Task: estimate the r2SCAN with semicore states result for an O atom (bonded to 1 In and 2 Ga at 1.84 to 2.19 Å) in a-In–Ga–Zn–O with cation ratio In:Ga:Zn = 1:2:1 (defect-free, quenched sample 3) (remark: such values missed their lab check; a learned potential made the glass).
Answer: ¹⁷O C_Q 5.51 MHz

Task: estimate the DFT (r2SCAN) result for a vacant cobalt site (Va_Co) in cubic cobalt disilicide (CoSi2) (Fm-3m, cubic).
Answer: relaxation volume in a 96-site supercell -3.7 Å^3

Task: estimate the a collision-limit estimate on ωB97M(2)//PBE0-D3(BJ) result for the gas-phase reaction La(allyl)3 → La(allyl)2 + allyl (remark: not checked against measurements).
Answer: upper-limit estimate of log10(k∞ / s⁻¹) at T = 200 °C -13.5, upper-limit estimate of log10(k∞ / s⁻¹) at T = 300 °C -7.7 and upper-limit estimate of log10(k∞ / s⁻¹) at T = 400 °C -3.6

Task: estimate the rev-vdW-DF2 on r2SCAN+rVV10 geometries result for the reaction Si-CH3 + HF → Si-F + CH4 of one molecule with one Si-CH3 bond in amorphous organosilicate dielectric (SiCOH) averaging 0.33 methyl groups per silicon atom (simulated as Si30C10O55H30) (at one 1.83 Å bond picked for a low product, with the attacked Si bonded to 3 O and 1 C, and the leaving C to 3 H and 1 Si at angles of 110°, 111° and 112° to the bond) (remark: not checked against measurements; the glass is a bond-switching model).
Answer: energy of the pre-reaction complex relative to the gas-phase molecule and the bare glass -0.02 eV

Task: estimate the r2SCAN+rVV10 result for SiH(NMe2)3 adsorbed on bare Ni(111) (coverage 1.20 per nm², intact) (remark: at best metastable, as a reacted form is lower in r2SCAN+rVV10).
Answer: sum of the net atomic Bader charges over the adsorbate 0.10 e, ΔΦ -1.50 eV and absolute Hirshfeld spin moment of the adsorbate 0.05 μ_B

Task: estimate the r2SCAN+rVV10 result for the reaction Ru(EtCp)2 → C14H17Ru* + H* (by C-H scission; Ru(EtCp)2 = bis(ethylcyclopentadienyl)ruthenium) at a full inhibitor layer of trichloro(propyl)silane (bound by Si(nPr)Cl3 → SiC3H7Cl2* + Cl*; 2.0 per nm²) on bare copper(111) (1.48 nm² cell) (remark: not checked against measurements; the inhibitors move aside, over an unknown barrier).
Answer: adsorbed-product state energy with respect to the isolated reactants 0.34 eV

Task: estimate the RPBE result for V_Ni-V_Si divacancy in cubic trinickel silicide (Ni3Si) (Pm-3m, cubic) (remark: the same calculation in r2SCAN missed its lab check on diffusion in compounds; uses lower magnetic states in which it wasn't relaxed).
Answer: effective defect formation energy in the stoichiometric compound at 300 °C 3.23 eV

Q: What does r2SCAN on r2SCAN+rVV10 geometries give for a C atom (in C2H6Si; bonded to 3 H and Si) of the adsorbed product of the step SiMe3* → SiMe2* + Me* (earlier: SiMe3(NMe2) dissociates at its bond to NMe2) on clean (110) surface of molybdenum (coverage 0.89 per nm²) (remark: the product may have lower forms)?
A: The ground-state QTAIM charge of C is -0.72 e, the Bader charge on C in the core-hole state, including the charge of the hole is -1.37 e and the screening electrons gained by the adsorbate with the core hole (Bader count, which overstates charge transfer) is 0.75.